First-principles data

Calculations on Re2WMoO12 (P4mm) with r²SCAN (remark: doubtful: it includes the strain energy of another functional's geometry) yield a formation enthalpy of -1.91 eV/atom.